Computed values

DFT-HSE06 predicts that CuAuAgIn in I-4m2 has a density of states within about 0.2 eV of the Fermi level of 0.259 states/eV per atom, a mean Fermi velocity of 13.93 10⁵ m/s, a shear modulus (Hill average) of 23.10 GPa, a Young's modulus (Hill average) of 64.51 GPa, an elastic constant C11 of 114.2 GPa and an elastic constant C12 of 91.16 GPa.

r2SCAN-L predicts that Sc3Zr in P-6m2 has a density of states within about 0.2 eV of the Fermi level of 1.908 states/eV per atom and a mean Fermi velocity of 1.940 10⁵ m/s.

rev-vdW-DF2 predicts that CoB in Pnma (-1.6% equibiaxial strain in (001)) has a density of states within about 0.2 eV of the Fermi level of 0.191 states/eV per atom, an energy relative to the unstrained cell of 6.408 meV/atom and a mean in-plane stress, positive in tension of -8.525 GPa.

DFT-HSE06 predicts that AgCuPS₄ in I-4 has a density of states within about 0.2 eV of the Fermi level of 0.527 states/eV per atom, a shear modulus (Hill average) of 10.56 GPa, a Young's modulus (Hill average) of 29.16 GPa, an elastic constant C11 of 56.86 GPa, an elastic constant C12 of 32.31 GPa and an elastic constant C13 of 35.37 GPa.

SCAN gives AgCoB in P4/nmm (in the MgCoB lattice) a density of states within about 0.2 eV of the Fermi level of 0.433 states/eV per atom.

DFT-r2SCAN predicts that La₂BiSb₂ in Immm has a density of states within about 0.2 eV of the Fermi level of 0.513 states/eV per atom, a shear modulus (Hill average) of 27.02 GPa, a Young's modulus (Hill average) of 69.85 GPa, a Poisson's ratio (Hill average) of 0.292, a longitudinal speed of sound in a polycrystal of 3.498 km/s and a transverse speed of sound in a polycrystal of 1.894 km/s.

DFT-PBEsol predicts that Ti2GaB6 in R-3m has a density of states within about 0.2 eV of the Fermi level of 0.196 states/eV per atom.

DFT-HSE06 predicts that Y₃PSe₂ in P-3m1 (in the Y₃PS₂ lattice) has a density of states within about 0.2 eV of the Fermi level of 0.297 states/eV per atom.

TM gives HfNi₂Si₂ in I4/mmm a density of states within about 0.2 eV of the Fermi level of 0.537 states/eV per atom.

DFT-PBEsol predicts that Ga₄AsBi₃ in R3m has a density of states within about 0.2 eV of the Fermi level of 0.113 states/eV per atom.

DFT-PBEsol predicts that Zr2WTiSi4 in Pm has a density of states within about 0.2 eV of the Fermi level of 0.533 states/eV per atom, a shear modulus (Hill average) of 95.85 GPa, a Young's modulus (Hill average) of 242.2 GPa, a Poisson's ratio (Hill average) of 0.263, a longitudinal speed of sound in a polycrystal of 6.539 km/s and a transverse speed of sound in a polycrystal of 3.707 km/s.

SCAN+rVV10 predicts that PtCu4 in I4/m has a density of states within about 0.2 eV of the Fermi level of 0.317 states/eV per atom.